{"formula": "Ga–As bond cleavage in GaCl2(H2O)-AsH2 (a cluster model of GaAs) by HF in aqueous solution", "case": "extra explicit waters: 3, etchant: 1 M, path: new group binds to the metal first", "xc": "ωB97M-V/SMD//B3LYP-D4", "remark": "this method missed its lab check; the change with temperature is unreliable; the metal has fewer neighbors than in many solids, so may react far more easily than its film; the metal may hold too few waters; ωB97M-V's barriers on metals are below measured ones", "maximum Gibbs energy rise from the reactants or any minimum to a later transition state at 80 °C [kJ/mol]": 60.3, "common logarithm of the transition-state theory (TST) rate per bond per second in 1 molar etchant at 80 °C": 3.9}
{"formula": "O-doped wurtzite Al0.75Sc0.25N with O on 6.25% of anion sites and charge-compensating vacancies on 2.08% of cation sites", "case": "(0001) film, biaxial strain ε = +1%, one quasi-random cation arrangement in an Al35Sc12N45O3 cell", "xc": "r2SCAN+rVV10", "Al effective coordination number": 4.0, "mean Al bond length [Å]": 1.903, "Sc effective coordination number": 4.1, "mean Sc bond length [Å]": 2.083, "N effective coordination number": 3.8, "mean N bond length [Å]": 1.936}
{"formula": "transformation of surface-bound Hf(NH)Br2 into surface-bound Hf(HBr)NBr on the hafnium/nitrogen-terminated (100) face of HfN", "xc": "RPBE//rev-vdW-DF2", "remark": "this method puts whole depositions too far uphill; the program warned about an electronic state", "reaction energy relative to isolated adsorbed species, without coadsorbate interactions [eV]": 2.71}
{"formula": "the reaction Co(tmeda)Cl* → CoCl* + tmeda* on Al/Co-terminated CoAl(110)", "case": "tmeda: tetramethylethylenediamine", "xc": "harmonic transition-state theory on rev-vdW-DF2", "remark": "this method missed its lab check on barriers; only an estimate, as no saddle converged", "log10(k1/s⁻¹), forward step, T = 200 °C": 7.1, "log10(k1/s⁻¹), forward step, T = 300 °C": 8.1, "log10(k1/s⁻¹), forward step, T = 400 °C": 8.8}
{"formula": "3C-SiC", "sg": "F-43m", "case": "Al on C's site, charge +3, 2 unpaired electrons, Al relaxed off the site, like an interstitial beside a vacancy, no free-carrier scattering", "xc": "HSE06 (partly with r2SCAN force constants) + T-matrix and Boltzmann transport", "remark": "the same calculation in r2SCAN missed its lab check on dopants that give free carriers; the defect's scattering is probably a little low; leaves out scattering by the defect's spin or reorientation; may not be converged in the phonon mesh; from a small supercell, whose images affect the defect strongly", "κL at 300 K with 1 × 10¹⁷ defects/cm³ [W/m-K]": 537, "phonon thermal conductivity at 300 K and a defect density of 1 × 10¹⁸ cm⁻³ [W/m-K]": 505, "lattice thermal conductivity κl (300 K, 1e19 defects/cm³) [W/m-K]": 369, "κ_latt(300 K) at a defect concentration of 1×10²⁰ cm⁻³ [W/m-K]": 177}
{"formula": "CH2C(CH)N adsorbed on Mo(111)", "xc": "r2SCAN+rVV10//rev-vdW-DF2", "remark": "the same calculation in rev-vdW-DF2 missed its lab check", "ΔE_form with CH4, NH3 and H2 gases as the energy reference [eV]": 2.13}
{"formula": "α-cristobalite SiO2(101) with 4.9 single silanols per nm²", "case": "reaction O-Hf(NEtMe)2(OH)* + H2O → O-Hf(NEtMe)(OH)2* + HNEtMe (co-reactant's ligand exchange; following O-H* + Hf(NEtMe)4 → O-Hf(NEtMe)3* + HNEtMe and then O-Hf(NEtMe)3* + H2O → O-Hf(NEtMe)2(OH)* + HNEtMe; the grafted Hf is bonded to one O and one OH of the surface), 1.63 nm² cell", "xc": "transition-state theory on ωB97M-V//r2SCAN+rVV10", "remark": "r2SCAN+rVV10 missed its lab check on barriers; a lower path may exist", "log10 of the rate coefficient in s⁻¹ for crossing the barrier out of the adsorbed state at 300 °C": 8.5, "log10 of the rate coefficient in s⁻¹ for crossing the barrier out of the adsorbed state at 400 °C": 9.0}
{"formula": "α-GaN", "case": "gallium vacancy adjacent to a manganese-on-gallium substitution, total magnetic moment 5 μB for q = 0 and 4 μB for q = -1", "xc": "HSE06 hybrid DFT", "remark": "the spin is unsure", "acceptor level (0/-) above Ev [eV]": 1.42, "acceptor level (0/-) below Ec [eV]": 1.79}
{"formula": "oxidation of the Si–Si bond in the silicon cluster model SiH2(OH)-SiH2OH by HO2⁻ in aqueous solution", "case": "with 3 extra water molecules treated explicitly, 1 mol L⁻¹ etchant, oxidation via a multistep mechanism", "xc": "PBE0-D3(BJ)/SMD//B3LYP-D4", "remark": "this method missed its lab check", "Gibbs free energy of the reactant complex relative to the separated reactants at 25 °C [kJ/mol]": -24.1, "Gibbs free energy of the first transition state (Si-O bond formation) relative to the separated reactants at 25 °C [kJ/mol]": 9.8, "Gibbs energy of the addition intermediate at 25 °C measured from the isolated reactants [kJ/mol]": -8.5, "ΔG(TS2) vs. separated reactants (Si–O formation, Si–Si and O–O scission, H transfer, 25 °C) [kJ/mol]": 10.2, "Gibbs free energy of the product complex relative to the separated reactants at 25 °C [kJ/mol]": -571.2}
{"formula": "low-density non-crystalline InGaZnO4 (mass density 5.24 g/cm³)", "case": "O atom (bonded to 2 In and 1 Ga; 3.17 Å from the defect) at an O vacancy holding one H (charge -1; as H on metal; the missing O was bonded to 1 In, 1 Ga and 1 Zn; nearest metals Zn at 1.6 Å, Ga at 2.1 Å, In at 2.7 Å, In at 3.6 Å and In at 3.7 Å)", "xc": "r2SCAN meta-GGA", "remark": "not checked against measurements; a learned potential made the glass; metals trap two of the electrons, and in HSE06 such forms are almost never as stable as charge +1; includes a lasting rearrangement of the glass; without the cell's charged background, about 0.2 eV higher per unit of positive charge; with the core hole its sign may differ", "O 1s XPS binding energy shift (initial-state approximation) referenced to the mean of all O sites in the defect-free film [eV]": -0.35, "defect-induced initial-state shift in the O 1s binding energy of the same atom [eV]": -0.24}
{"formula": "gaseous Mo(CO)", "case": "name: carbonylmolybdenum", "xc": "ωB97M-V//ωB97X-D3(BJ)", "remark": "a ground state's spin is unsure; spin-contaminated; not a one-electron transition, so may not be a spectrum's first strong band", "energy of the optimised anion relative to the vertically formed anion [eV]": -0.01}
{"formula": "bare Cu(111) surface relative to amorphous HfO2 with 6.7 OH nm⁻²", "case": "initial uptake of tetrakis(tert-butoxo)hafnium after the inhibitor (dimethylamino)trimethylsilane (100 Pa; a layer with a one-molecule gap in each cell wherever it stays), precursor partial pressure 10 Pa", "xc": "transition-state theory on rev-vdW-DF2//r2SCAN+rVV10 (no better than guessing on published processes)", "remark": "this method missed its lab check on sticking probabilities; first steps on ideal surfaces, not a film's selectivity; one patch of a glass that a learned potential made; this approach missed its lab check on selectivity; uptake on HfO2 is rough", "log10 of the Cu(111)/HfO2 uptake rate ratio at 150 °C": 12.7}
{"formula": "polar o-Hf0.5Zr0.5O2 with 12.5% of the cations replaced by Nd and 3.12% of the O sites left vacant as compensation", "case": "at zero stress, single quasirandom Hf14Zr14Nd4O62 supercell without domain walls, tensor axes: 1 long axis, 3 along P (P = 0 in fluorite)", "xc": "r2SCAN+rVV10", "remark": "not checked against measurements", "stiffness coefficient C44 [GPa]": 75, "stiffness coefficient C55 [GPa]": 60, "stiffness coefficient C66 [GPa]": 97}
{"formula": "the reaction dmap* → CH3N(CH2)CH2CH(CH3)O* + H* on Ni-terminated δ-Ni2Si(100) (axes b < a < c)", "case": "dmap: 1-dimethylamino-2-propoxide", "xc": "RPBE//rev-vdW-DF2", "intrinsic activation energy of the surface step, from the adsorbed reactant [eV]": 1.17}
{"formula": "S impurity at the Sigma 11 (113) symmetric tilt boundary about [1-10] in fcc Cu", "case": "1 solute atom per 0.85 nm²", "xc": "DFT (PBEsol)", "remark": "only its sign in r2SCAN was checked against measurements", "Rice-Wang change in cleavage work per impurity atom (negative when embrittling), impurity left in place on cleavage [eV]": -1.65}
{"formula": "bare TiN(100)", "case": "reaction RuCp2 → C10H9Ru* + H* (by C-H scission, on the surface's metal atoms; RuCp2 = bis(cyclopentadienyl)ruthenium) at a full inhibitor layer of ethanol (bound by EtOH → C2H5O* + ½ H2; 6.7 per nm²), 1.78 nm² cell, gas at 10 Pa", "xc": "transition-state theory on rev-vdW-DF2//r2SCAN+rVV10", "remark": "not checked against measurements; from a constrained structure, not a true saddle; with estimated vibrations", "Arrhenius Ea of the reaction from the adsorbed state at 250 °C [eV]": 3.21, "log10(k/s⁻¹) from the adsorbed state at 250 °C": -18.1, "log10 γ (γ = reaction probability per collision) at 250 °C": -31.6}
{"formula": "amorphous Ga-Zn oxide (Ga:Zn = 5:1)", "case": "Ga atom (bonded to 4 O; to 5 O without the defect; 2.14 Å from the defect) at an O vacancy (charge +2; the missing O was bonded to 4 Ga; nearest metals Ga at 1.9 Å, Ga at 2.1 Å, Ga at 2.2 Å, Ga at 2.4 Å and Ga at 3.6 Å)", "xc": "r2SCAN meta-GGA", "remark": "not checked against measurements; a learned potential made the glass; without the cell's charged background, about 0.2 eV higher per unit of positive charge; with the core hole its sign may differ", "Ga 1s XPS binding energy shift (initial-state approximation) referenced to the mean of all Ga sites in the defect-free film [eV]": 0.67, "defect-induced initial-state shift in the Ga 1s binding energy of the same atom [eV]": 0.69}
{"formula": "Si-terminated bare CoSi2(111) surface (outermost trilayer Si-Co-Si)", "case": "C atom (in CH3; bonded to 3 H, and to Si of the surface) of reacted AlHMe2 (split into CH3Al (on Co and Si), H (on Co and Si) and CH3 (on Si)), coverage = 0.91/nm2", "xc": "r2SCAN ΔSCF on r2SCAN+rVV10 geometries", "remark": "not checked against measurements; other products may be lower", "core-level C 1s binding-energy shift (relative to C bonded to 3 H and Al in gaseous AlHMe2, after adding the adsorbate-free surface's work function) [eV]": -1.16, "initial-state part of the C 1s shift (relative to C bonded to 3 H and Al in gaseous AlHMe2, after adding the adsorbate-free surface's work function) [eV]": 1.45, "final-state (screening) part of the C 1s shift (relative to C bonded to 3 H and Al in gaseous AlHMe2, after adding the adsorbate-free surface's work function) [eV]": -2.61}
{"formula": "Mo(CO)5⁻ formation through loss of neutral PF3 in DEA to gaseous Mo(CO)5(PF3)", "xc": "r2SCAN-D4//ωB97X-D3(BJ)", "remark": "not checked against measurements", "thermodynamic energy threshold E_thr at 0 K [eV]": -0.55}
{"formula": "reaction Al(CH3CH(CH2)CH3)2(CH2CHCH2)* → Al(CH3CH(CH2)CH3)(CH2CHCH2)* + CH3CH(CH2)CH3* on Al/Rh-terminated RhAl(110)", "xc": "r2SCAN+rVV10//rev-vdW-DF2", "remark": "the same calculation in rev-vdW-DF2 missed its lab check; a bond is so stretched that an adsorbate may be little more than its pieces; no saddle was found on the path", "top of the proposed energy profile, referenced to the adsorbed reactant [eV]": 0.24}
{"formula": "layer of adsorbed N(CH3)2 on silicon-terminated TiSi2 (111) with the C54 structure (Strukturbericht)", "case": "A = 1.36 nm²", "xc": "rev-vdW-DF2", "remark": "not checked against measurements", "adsorbate formation energy, averaged over all adsorbates at 0.7/nm², with respect to CH4(g), NH3(g) and H2(g) [eV]": 0.96, "adsorbate formation energy, averaged over all adsorbates at 2.2/nm², with respect to CH4(g), NH3(g) and H2(g) [eV]": 0.93, "adsorbate formation energy, averaged over all adsorbates at 2.9/nm², with respect to CH4(g), NH3(g) and H2(g) [eV]": 1.00, "adsorbate formation energy, averaged over all adsorbates at 3.7/nm², with respect to CH4(g), NH3(g) and H2(g) [eV]": 1.08, "adsorbate formation energy, averaged over all adsorbates at 5.1/nm², with respect to CH4(g), NH3(g) and H2(g) [eV]": 1.32}
{"formula": "the reaction 1/2 [RhCl(PF3)2]2(g) + 1/2 HCHO(g) → Rh(s) + 2 PF3(g) + 1/2 CO(g) + HCl(g)", "xc": "RPBE//rev-vdW-DF2", "remark": "this method missed its lab check, putting depositions too far uphill", "ΔE_elec of reaction [eV]": 1.08, "free energy change of the reaction at 200 °C, 1 bar of each gas [eV]": -0.98, "free energy change of the reaction at 300 °C, 1 bar of each gas [eV]": -1.36, "free energy change of the reaction at 400 °C, 1 bar of each gas [eV]": -1.73}
{"formula": "protonolysis reaction MoCl4 + (CH3)3CNH2 → Mo((CH3)3CNH)Cl3 + HCl in the gas phase", "xc": "PBE0-D3(BJ)//ωB97X-D3(BJ)", "remark": "the same calculation in ωB97M-V missed its lab check on transition metals' reaction enthalpies", "enthalpy change from reactants to products at 298 K [kJ/mol]": 8.0}
{"formula": "the reaction Ir(EtCp)* → Ir(cyclo[C(CHCH3)CHCHCHCH])* + H* on Al/Ir-terminated IrAl(110)", "xc": "optB88-vdW//rev-vdW-DF2", "remark": "this method puts whole depositions too far uphill", "reaction energy relative to isolated adsorbed species, without coadsorbate interactions [eV]": 0.12}
{"formula": "(Mg, Ti)-codoped w-AlN with Mg on 8.33% and Ti on 8.33% of cation sites", "case": "relaxed lattice parameters and positions (zero stress), one Al40Mg4Ti4N48 SQS, no configurational averaging", "xc": "r2SCAN+rVV10", "V/N_cation [Å^3]": 21.35, "c/a": 1.582, "u_avg (wurtzite internal parameter)": 0.3849}
{"formula": "diamond-cubic Ge", "sg": "Fd-3m, #227", "case": "gallium on a lattice site, defect charge of -1", "xc": "DFT (PBEsol)", "shortest Ga–Ge distance around Ga (×4) [Å]": 2.43}
{"formula": "ZrSb", "sg": "P2_13, #198", "xc": "r2SCAN meta-GGA", "unit-cell parameter a [Å]": 5.674}
{"formula": "Sn impurity at the (10-12) symmetric tilt boundary with [1-210] tilt axis in hexagonal close-packed Ru", "case": "1 solute atom per 0.69 nm²", "xc": "RPBE", "remark": "only its sign in r2SCAN was checked against measurements", "Δ(2γ_int) per solute atom in the Rice-Wang model, solute at its most stable site on either fracture surface (negative = embrittling) [eV]": -2.26}
{"formula": "Chevrel-phase YMo6S8", "sg": "R-3", "case": "r2SCAN structure", "xc": "HSE06 hybrid DFT", "specific Sharvin conductance, (0001) plane [×10¹⁵ S/m²]": 0.251, "specific Sharvin conductance, (10-10) plane [×10¹⁵ S/m²]": 0.0926, "specific Sharvin conductance, (11-20) plane [×10¹⁵ S/m²]": 0.0927, "specific Sharvin conductance, (10-11) plane [×10¹⁵ S/m²]": 0.164}
{"formula": "gaseous CuMe2", "case": "name: dimethylcopper", "xc": "B2GP-PLYP-D3(BJ)//ωB97X-D3(BJ)", "remark": "not checked against measurements", "vertical IP [eV]": 7.89, "adiabatic IE with rearrangement upon ionization [eV]": 5.74}
{"formula": "aqueous cleavage of the Si-H bond of SiH(SiH3)2-H (a cluster model of silicon) by two HF", "case": "associative mechanism, 3 additional explicit waters, preformed etchant complex at 1 mol/L", "xc": "ωB97M-V/SMD//B3LYP-D4", "remark": "this method missed its lab check", "Gibbs free energy of the reactant complex relative to the separated reactants at 25 °C [kJ/mol]": 31.5, "free energy of activation from the separated reactants to the first transition state at 25 °C (Si–F bond formation with 4 hydrogen transfers) [kJ/mol]": 92.5, "Gibbs energy of the addition intermediate at 25 °C measured from the isolated reactants [kJ/mol]": 92.0, "Gibbs free energy of the product complex relative to the separated reactants at 25 °C [kJ/mol]": -27.5}
{"formula": "an N vacancy near the interface of pseudomorphic Al0.25Ga0.75N on GaN(0001)", "case": "6.2 Å into the GaN from interface 2, the N face, (000-1), of GaN against Al0.25Ga0.75N, at a site bonded to 4 Ga", "xc": "HSE06 hybrid DFT", "remark": "one site in one model; this method missed its lab check", "mass-weighted structural difference between the equilibrium geometries in charge states +3 and +1 [amu^½ Å]": 7.5}